First-principles data

crystal, symmetry, system, theory, remark, result
the reaction Ru(dmbd)(CO)3* → Ru(CH3C(CH)C(CH2)CH3)(CO)3* + H* on Ru(10-11), -, "dmbd: 2,3-dimethylbutadiene", harmonic transition-state theory on rev-vdW-DF2, this method missed its lab check on barriers; it probably has a faster way to split, "log10 of the forward rate constant in s⁻¹ (200 °C) 11.2; log10 of the forward rate constant in s⁻¹ (300 °C) 11.6; log10 of the forward rate constant in s⁻¹ (400 °C) 11.9; log10 of the backward rate constant in s⁻¹ (300 °C, per site at unit coverages) 4.3; log10 of the reaction probability per collision from the gas (300 °C) 0.0"
amorphous InGaZnO4 of low density (4.75 g/cm³), -, "O vacancy (charge +1; the missing O was bonded to 2 In, 1 Ga and 1 Zn; nearest metals Ga at 2.1 Å, In at 2.1 Å, Zn at 2.6 Å, In at 2.6 Å and Zn at 3.5 Å)", LAK on r2SCAN geometries, not checked against measurements; a learned potential made the glass; this form is never the stable one in HSE06, "standard deviation of the whole ESR pattern from In, Ga and H hyperfine splittings 199.4 mT; standard deviation of the whole ESR pattern from In, Ga and H hyperfine splittings (without the nucleus that adds most) 30.2 mT; participation ratio of the spin (as a share of a cell of about 170 atoms) 0.068"
alpha-quartz SiO₂, "P3₂21, trigonal", "Tc_Si defect, charge +2, spin 1/2, about C2 symmetry, nucleus: O with 1 Si at 1.73 Å and 1 Tc at 1.75 Å, 1.75 Å from the atom with the most spin, mean of 2 alike", HSE06, -, principal ¹⁷O hyperfine value (smallest in size) 6.45 MHz; principal ¹⁷O hyperfine value (middle in size) 11.5 MHz; principal ¹⁷O hyperfine value (largest in size) -34.7 MHz; core-polarization part of the isotropic ¹⁷O hyperfine coupling 7.61 MHz
gas-phase dissociative electron attachment e⁻ + Al(nBu)Cl2 → AlCl2 + nBu⁻, -, -, CCSD(T)//ωB97X-D3(BJ), not checked against measurements, thermochemical threshold energy at 0 K 3.43 eV
amorphous oxide with a metal composition of In:Ga:Zn = 5:1:6, -, "Zn atom (bonded to 4 O; 3.75 Å from the defect) at an O vacancy holding one H (charge -1; as H on metal; the missing O was bonded to 1 In, 1 Ga and 1 Zn; nearest metals In at 1.7 Å, In at 2.0 Å, In at 2.3 Å, Zn at 2.3 Å and Zn at 3.7 Å)", LAK on r2SCAN geometries, "such values missed their lab check; a learned potential made the glass; the structure isn't a minimum in HSE06; metals trap two of the electrons, and in HSE06 such forms are almost never as stable as charge +1", quadrupole coupling C_Q of ⁶⁷Zn -15.0 MHz
the reaction MoCp2Cl2* → Mo(cyclo[CCHCHCHCH])CpCl2* + H* on Mo(110), -, -, harmonic transition-state theory on rev-vdW-DF2, "this method missed its lab check on barriers; it probably has a faster way to split; no saddle, as the path falls straight to the products; further bonds break past the saddle", "log10 of the forward rate constant in s⁻¹ (200 °C) 13.0; log10 of the forward rate constant in s⁻¹ (300 °C) 13.1; log10 of the forward rate constant in s⁻¹ (400 °C) 13.1; log10 of the backward rate constant in s⁻¹ (300 °C, per site at unit coverages) -20.7; log10 of the reaction probability per collision from the gas (300 °C) 0.0"
zinc-blende SiC, -, "Ni_C defect, 1 × 10²⁰ neutral defects per cubic centimeter", r2SCAN + T-matrix and Boltzmann transport, this method missed its lab check, mean phonon-defect scattering rate (2 THz) 6.7 ns⁻¹; mean phonon-defect scattering rate (3 THz) 210 ns⁻¹; mean phonon-defect scattering rate (4 THz) 380 ns⁻¹; mean phonon-defect scattering rate (6 THz) 210 ns⁻¹; mean phonon-defect scattering rate (8 THz) 170 ns⁻¹; mean phonon-defect scattering rate (12 THz) 150 ns⁻¹
β-Si₃N₄, "P6₃/m, hexagonal", "Oᵢ–P_Si center, charge 0, spin 1/2, about Cs symmetry, nucleus: N with 3 Si at 1.74 to 1.75 Å, 2.8 Å from the atom with the most spin, mean of 2 alike", r2SCAN on HSE06 geometries, in a test radical the isotropic part was over 25% off the all-electron value, isotropic ¹⁴N hyperfine coupling a 7.48 MHz; axial ¹⁴N hyperfine coupling b (A∥ = a + 2b) 4.19 MHz
wurtzite GaN with Lu on 33.3% of the cation sites, -, "stress-free, one quasi-random Ga32Lu16N48 cell", HSE06, this method missed its lab check, computed band gap (counting any defect levels) 3.14 eV
AlRu, "Pm-3m, cubic", "molybdenum on a ruthenium site at an antiphase domain boundary lying on (110), shift vector 1/2[1-11], laterally offset from the ideal fault structure", r²SCAN, -, distance from Mo to its nearest atom (on the site nearest the fault plane) 2.566 Å; distance from Mo to its nearest atom (far from the fault) 2.723 Å; relaxation volume (far from the fault) 4.1 Å³
amorphous In-Zn mixed oxide with a molar In-to-Zn ratio of 1:1, -, "O atom (bonded to 2 In and 2 Zn; to 3 In and 1 Zn without the defect; 2.25 Å from the defect) at an O vacancy holding two H (charge 0; as two H on metals; the missing O was bonded to 2 In and 1 Zn; nearest metals Zn at 1.9 Å, In at 2.0 Å, In at 2.1 Å, In at 3.1 Å and In at 3.4 Å)", LAK on r2SCAN geometries, such values missed their lab check; a learned potential made the glass; includes a lasting rearrangement of the glass, quadrupole coupling C_Q of ¹⁷O 2.56 MHz
bare Pt(111), -, "ordered monolayer of the thiol C11H24S (R-SH → RS* + ½ H2, R = undecyl), 5 molecules per nm², 1 per cell", BEEF-vdW on rev-vdW-DF2 geometries, this kind of calculation missed its lab check; such changes were mostly too negative, change in work function on coating -2.21 eV
the gas-phase ligand exchange ScCl3 + BH3 → ScHCl2 + BH2Cl, -, -, collision-limit rate theory on CCSD(T)//ωB97X-D3(BJ), "not checked against measurements; no saddle was found, and the real rate may be far lower", "log10 of an upper bound on the rate constant in cm³ molecule⁻¹ s⁻¹ (100 °C, high-pressure limit) -25.8; log10 of an upper bound on the rate constant in cm³ molecule⁻¹ s⁻¹ (200 °C, high-pressure limit) -21.9; log10 of an upper bound on the rate constant in cm³ molecule⁻¹ s⁻¹ (300 °C, high-pressure limit) -19.4; log10 of an upper bound on the rate constant in cm³ molecule⁻¹ s⁻¹ (400 °C, high-pressure limit) -17.6"
electron ionization of gaseous MoCl₅(NCO) with neutral loss of MoCl₅ to leave NCO⁺ and 2 free electrons, -, -, PBE0-D3(BJ)//ωB97X-D3(BJ), not checked against measurements, thermochemical threshold energy at 0 K 13.39 eV
amorphous Ga-Zn mixed oxide with a molar Ga-to-Zn ratio of 2:1, -, "O atom (bonded to 2 Ga and 1 Zn at 1.80 to 1.98 Å), quenched structure 1, no defects", r2SCAN with semicore states, "such values missed their lab check; a learned potential made the glass; the sign means little, as η is near 1", quadrupole coupling C_Q of ¹⁷O 4.83 MHz
the reaction ring-C5* → CCCCC* on Ir(211), -, ring-C5: a ring of bare carbon atoms, rev-vdW-DF2, this method missed its lab check, activation barrier from the adsorbed reactant 0.64 eV
diamond-structure Ge (Fd-3m) in which Al replaces 1.85% of the atoms (N_Al = 8.1×10²⁰ cm⁻³), -, "periodic dopants in charge state q = 0, undoped lattice parameters from r2SCAN, w/o SOC, CB edge taken as Ec(L)", HSE06 on r2SCAN geometries, not checked against measurements, Fermi level below the valence band edge (undoped host with as many holes in jellium) 0.367 eV
SrHfO₃ in its perovskite form, -, "coherent (001) layer, biaxial misfit strain um = 0%, single Pnma domain, pseudo-cubic axes ordered a ≤ b, strain-clamped response at 0 K", LDA, not checked against measurements, mean static permittivity 28.1; static permittivity normal to the film 27.2; static permittivity along a 27.1; static permittivity along b 30.1; static permittivity along c 27.3
hydrogenated amorphous silicon nitride (SiN:H) with 20% H (modelled as Si44N62H26), -, "one triplet O2 molecule, at one cell's bottleneck, in a ring of 7 Si and 7 N atoms, centred 1.92 Å from the nearest atom of the undisturbed glass, closest contact O to H 2.18 Å", PBE0-D3(BJ) on r2SCAN+rVV10 geometries, "not checked against measurements; the glass is a bond-switching model; the search can miss sites where the gas takes an electron or reacts; for the intact gas, which may also react with the glass; the gas is partly an ion, which semilocal DFT favours", "barrier to permeation (highest point of the easiest path through the glass, relative to the free gas) 2.44 eV; barrier to diffusion (highest point of the easiest path through the glass, relative to the lowest site) 2.18 eV"
reaction cyclo[CCHCHCHCH]* → CHCHCHCCH* on Si-terminated MnP-type RhSi(011) (axes b < a < c), -, -, harmonic transition-state theory on r2SCAN+rVV10//rev-vdW-DF2, the same calculation in rev-vdW-DF2 missed its lab check on barriers, log10 of the forward rate constant in s⁻¹ (200 °C) -2.2; log10 of the forward rate constant in s⁻¹ (300 °C) 0.5; log10 of the forward rate constant in s⁻¹ (400 °C) 2.3; log10 of the backward rate constant in s⁻¹ (300 °C) 5.9
B-Ta₂O₅, -, "Hf_Ta defect, using elemental reference phases for the atomic chemical potentials", HSE06, a hybrid suits this metal reservoir poorly; not checked against measurements, formation energy with Fermi level in mid gap -0.46 eV; most stable charge with Fermi level in mid gap -1 e; formation energy with Fermi level at valence band top (charge +1) 0.08 eV; formation energy with Fermi level at valence band top (charge -1) 1.92 eV
MoI3 adsorbed on Si-terminated Mo5Si3(110), -, -, optB88-vdW//rev-vdW-DF2, the same calculation in rev-vdW-DF2 missed its lab check, "adsorption energy (negative if bound) -5.68 eV; formation energy (against Mo(s), HI(g) and H2(g)) -5.09 eV"
fluorinated (10-10) facet of wurtzite-phase ZnO carrying 11.9 F per square nanometre, -, "reaction Zn* + F* + NH3(g) → Zn(NH2)* + HF(g) at a top Zn atom (originally bonded to 4 F and 1 O), simulation cell with a 1.34 nm² cross-section parallel to the surface", ωB97M-V//r2SCAN+rVV10, "not checked against measurements; the surface is metastable, as it has a lower form", reaction energy of the ligand's uptake -0.02 eV
amorphous oxide with a metal composition of In:Ga:Zn = 3:1:2, -, "O vacancy (charge +1; the missing O was bonded to 1 In and 2 Zn; nearest metals In at 2.0 Å, Zn at 2.1 Å, Zn at 2.2 Å, In at 3.3 Å and Ga at 3.5 Å)", HSE06, not checked against measurements; a learned potential made the glass, energy relative to the mean of the two neighbouring charge states (positive if this form is never stable) 1.32 eV